We ran PBE+D3(BJ) on AsF4I (space group P4/nmm) and found that its cell volume per atom is 21.1 Å^3/atom.